Simulation summary

(100) WAlO₄ surface in #65, 15.9 Å thick layer by SCAN+rVV10 (remark: doubtful) => work function 7.2 eV
(100) MoCoP surface in #62, 5.7 Å thick layer by LDA => work function 5.2 eV
Ta3Nb2VC6 in C2/m, (010) surface, 14.0 Å film by HSE06 => work function 3.7 eV
(110) TiCoAgAl surface in #99, 16.1 Å thick layer by HSE12s => work function 4.2 eV